Simulation summary

Within r²SCAN, intermetallic Y3PtGa3Sn2 (P31m) is found to have a density of states within about 0.4 eV of the Fermi level of 0.443 states/eV per atom.
Cd2Zn3SeSTe3 (Cm) was studied in PET-MAD-S 1.6+D3(BJ) (machine-learned potential), where its shear modulus (Hill average) equals 19.69 GPa, its Young's modulus (Hill average) equals 52.24 GPa, its highest zone-centre vibration of the computed cell equals 303.3 cm⁻¹, its energy of mixing from Cd2Zn3S2Te3 and Cd2Zn3Se2Te3 in the R3m structure equals -0.356 meV/atom, its Poisson's ratio (Hill average) equals 0.326 and its longitudinal speed of sound in a polycrystal equals 3.711 km/s.
Within LDA, intermetallic Ti10Sn7 (P-31m) is found to have a density of states within about 0.4 eV of the Fermi level of 0.920 states/eV per atom.
Within HSE06, Fe2Co3 (P-6m2) is found to have a density of states within about 0.4 eV of the Fermi level of 0.403 states/eV per atom, a spin polarisation near the Fermi level of -43.80 % and a largest spin moment on one atom of 3.266 μB.
Within EV93, the (11-20) surface plane of HgSbP (P3m1) (5.8 Å film) is found to have a calculated band gap of 0.8 eV.
Within LDA, a phosphorus-on-selenium substitution (site 2 of 2) in CdZnSeTe (I212121) (1 in 8) is found to have a substitution energy of 1.6 eV.
Within r²SCAN, a neutral missing cobalt atom (10-fold site) in intermetallic Y2Co17 (R-3m) (38-atom cell, Co-rich) is found to have a formation energy of 1.5 eV.
Within HSE06, the (001) surface plane of intermetallic Sr2Pd (Pnma) (19.3 Å film) (remark: doubtful: it includes the strain energy of another functional's geometry) is found to have a surface energy of 0.4 J/m2.
The (0001) surface plane of trigonal Na3InCl6 (6.2 Å film) was studied in r²SCAN, where its calculated band gap equals 4.7 eV.
The (11-20) surface plane of intermetallic Ti2Ta2Ru3Cu (R3m) (10.9 Å film) was studied in r²SCAN, where its density of states within about 0.2 eV of the Fermi level equals 0.549 states/eV per atom.
Within rVV10, HfNbSe3Te (Pm) is found to have a volume of 25 Å³/atom.
Within r²SCAN, a strontium-on-calcium substitution in intermetallic CaAu2Al (R-3m) (1 in 8) is found to have a density of states within about 0.4 eV of the Fermi level of 0.421 states/eV per atom.